Simulation summary

Within PET-MAD, in a cluster expansion on structures that the potential relaxed and DFT didn't, LiMgPd2 [Fm-3m] (pair: Li Mg) is found to have an order–disorder T_c (MLIP cluster expansion) of 450 K, a temperature of complete disorder from a cluster expansion fitted to a machine-learned potential of 490 K, an anti-site defect concentration at T = 1000 K (MLIP-trained CE) of 50 % and an ordering energy ΔE_ord (CE trained on ML potential energies) of 13 meV/atom.